## BaRuAs (space group P4/nmm)
HISS results
calculated band-gap energy: 0.00 eV

## CsH2I (space group #59)
PBEsol results
conduction-band effective mass: 1.09 m0

## TiRuRhZn, (110)-cut slab, about 8 Å thick, with palladium in place of the outermost rhodium
r²SCAN results
remark: doubtful
near-Fermi-level density of states (DOS, window half-width ≈ 0.2 eV): 0.546 states/eV per atom

## IrPd2Sn4, (10-11)-cut slab, thickness t ≈ 11 Å (ordered-cell indices), Ga substitution at the outermost Sn sites
v2-sregTM results
vacuum work function: 4.42 eV

## SrFe2In3 (space group #63)
HSE06 results
remark: not the ground state
near-Fermi-level density of states (DOS, window half-width ≈ 0.4 eV): 0.354 states/eV per atom
spin polarisation of the electronic states near the Fermi level: -31.42 %
largest local spin magnetic moment μ_spin: 3.050 Bohr magnetons

## Pb2CdS3 (space group Cmcm), (001) surface, 5.8 Å film
r²SCAN results
surface energy: 0.15 J/m2

## Y5SnSe4(100) slab (space group #87), thickness t = 9.2 Å
HISS results
calculated band-gap energy: 0.00 eV

## Zr2BiAs (space group #194), In replacing Bi, sublattice concentration 1/8
EV93 results
near-Fermi-level density of states (DOS, window half-width ≈ 0.4 eV): 0.469 states/eV per atom

## PdAu3In (space group #15), Cd replacing In, sublattice concentration 1/6
PBEsol results
energy of substitution: 0.21 eV

## MgYAu4Zn2 (space group #166)
BEEF-vdW results
remark: doubtful: it includes the strain energy of another functional's geometry
formation energy per atom: -0.48 eV atom⁻¹

## ordered SnS1.5Te0.5 (space group #26)
r2SCAN+D3(BJ) results
cell parameter a: 3.783 angstrom
b: 6.504 angstrom
c lattice constant: 12.60 angstrom
density: 4.938 g/cm3
average nearest-neighbor distance: 2.628 angstrom
average spacing between adjacent layers: 6.302 angstrom

## ordered Sc2Si1.5Ge0.5O7 (space group #1)
M05-2X results
calculated band-gap energy: 10.13 eV

## Sc2MoO6(001) slab (space group #136), thickness t = 18.5 Å
HISS results
calculated band-gap energy: 3.70 eV

## Cs2Cd2SPo2 (space group C2/m)
PET-MAD-S 1.6 (machine-learned potential) results
B_0: 17 GPa

## InSb3STe5 (space group Cm), sheet, 3 layers
r2SCAN+D3(BJ) results
average nearest-neighbor distance: 2.859 angstrom
height difference Δz between the highest and lowest atoms: 27.43 angstrom
average spacing between adjacent layers: 10.13 angstrom

## NbWB(001) slab (space group #63), thickness t = 4.7 Å
HSE06 results
calculated band-gap energy: 0.00 eV

## TaW3Mo2 (space group P4/mmm), Fe substituting for W (next to 4 Mo and 4 W), 1 in 12
r²SCAN results
near-Fermi-level density of states (DOS, window half-width ≈ 0.4 eV): 0.482 states/eV per atom
spin polarisation of the electronic states near the Fermi level: 10.35 %
net μ_spin per cell: 2.261 Bohr magnetons
largest local spin magnetic moment μ_spin: 2.673 Bohr magnetons

## ordered In0.5Ga1.5NAs(010) slab (space group #8), thickness t = 3.6 Å
HSE06 results
remark: doubtful: it includes the strain energy of another functional's geometry
surface energy: -0.11 J/m2

## Sc8TiC6 (space group P1), far pair
HSE06 results
remark: doubtful: it includes the strain energy of another functional's geometry
energy change ΔE on forming the pair from isolated defects: -0.050 eV

## zinc-blende AlN, Zr replacing Al, sublattice concentration 1/27
optB88-vdW results
remark: doubtful: it includes the strain energy of another functional's geometry
energy of substitution: 2.49 eV

## Mn2Zr2CGe2 (space group I4/mmm), (100) surface, 9.5 Å film
LDA results
near-Fermi-level density of states (DOS, window half-width ≈ 0.2 eV): 0.875 states/eV per atom
spin polarisation of the electronic states near the Fermi level: -9.39 %
largest local spin magnetic moment μ_spin: 3.536 Bohr magnetons

## ordered Cs0.5K0.5CdSb(11-20) slab (space group #164), thickness t = 9.6 Å
HISS results
ionization potential (IP): 4.16 eV

## In2GaP3 (space group P21), Zn substituting for Ga, 1 in 4
r²SCAN results
energy of substitution: 0.95 eV

## CaNi3Al2 (space group #191), neutral Ni vacancy, cell size N_atoms = 36
LDA results
near-Fermi-level density of states (DOS, window half-width ≈ 0.4 eV): 0.473 states/eV per atom